Calculated properties

With rev-vdW-DF2, we obtain for substitutional germanium on the indium site (GeIn) (site 2 of 2) in ordered In0.5Ga0.5As0.25Sb0.75 (Pm) (substitution level 1/8) a calculated E_gap (HOMO-LUMO) of 0.000 eV.
With HSE06 hybrid DFT, we obtain for Ge2NSc6 (Fm-3m) a near-Fermi-level density of states (DOS, window half-width ≈ 0.4 eV) of 0.765 states/eV per atom.
Calculations on GeSiTi (010) (Fdd2) (t_film = 10.8 Å) with WC yield a work function φ of 3.82 eV.
Calculations on substitutional carbon on the nitrogen site (CN) in calcium tin nitride Ca4Sn2N (I41/amd) (substitution level 1/4) with DFT-LDA yield a near-Fermi-level density of states (DOS, window half-width ≈ 0.4 eV) of 0.458 states/eV per atom.
With PET-MAD-S 1.6 (machine-learned potential), we obtain for substitutional niobium on the tantalum site (NbTa) in titanium tantalum indium carbide Ti3TaIn2C2 (P3m1) (substitution level 1/4) a ΔE_sub of -0.12 eV.
With r2SCAN meta-GGA, we obtain for substitutional indium on the germanium site (InGe) in ordered Sn0.125Ge0.125Si0.75 (Pmm2) (substitution level 1/4) an a of 3.986 Å, a b-axis lattice constant of 3.951 Å, a lattice constant c of 11.36 Å, a doped-site bond distance d_avg, averaged over the 4 nearest neighbours of 2.555 Å and a relative change in mean atomic volume of 1.481 %.
With rVV10, we obtain for substitutional selenium on the silver site (SeAg) in AgCNO (P21/m) (substitution level 1/8) a M_tot per cell of 1 Bohr magnetons and a largest atomic spin magnetic moment of 0.300 Bohr magnetons.
Calculations on the (0001) face of Cr-Rh compound CrRh2 (P63/mmc) (t_film = 19.1 Å) with DFT (PBEsol) yield a near-Fermi-level density of states (DOS, window half-width ≈ 0.2 eV) of 0.785 states/eV per atom.
With DFT (PBEsol), we obtain for the (11-20) face of gold cobalt oxide AuCoO2 (R-3m) (t_film = 10.0 Å) (remark: doubtful) a γ_surf of 1.46 J/m^2.
With HSE06 hybrid DFT, we obtain for L12 Pd3V a net spin moment of 0.48 Bohr magnetons per atom.
With PBEsol+SOC, we obtain for substitutional tungsten on the niobium site (WNb) in cesium niobium chloride CsNbCl6 (R-3m) (substitution level 1/4) a M_tot per cell of 0.989 Bohr magnetons, a largest atomic spin magnetic moment of 0.682 Bohr magnetons and a maximum absolute local orbital moment of 0.551 Bohr magnetons.
Calculations on a neutral Fe vacancy (8-fold site) in FeCoAl (P3m1) (36-atom cell, from the pure elements) with SevenNet-0 (machine-learned potential) yield an E_f of 2.20 eV.
Calculations on Br substituting for O (site 2 of 2) in La3BiO6 (R-3) (1 in 24) with BEEF-vdW yield a M_tot per cell of 1 Bohr magnetons and a largest atomic spin magnetic moment of 0.284 Bohr magnetons.
With mBEEF, we obtain for the Y-Ni-Ru-Ga compound Y4NiRu3Ga (Cm) (remark: doubtful: it includes the strain energy of another functional's geometry) a ΔHf of -0.46 eV per atom.
With r2SCAN+D3(BJ), we obtain for S substituting for Te (next to 3 In) in In3GaTeSe3 (Cm) (1 in 6) a ΔE_sub of -0.95 eV.
Calculations on substitutional oxygen on the fluorine site (OF) (2-fold site) in rubidium chromium fluoride Rb2CrF5 (P4/mmm) (substitution level 1/20) with r2SCAN meta-GGA yield a M_tot per cell of 1 Bohr magnetons and a largest atomic spin magnetic moment of 2.524 Bohr magnetons.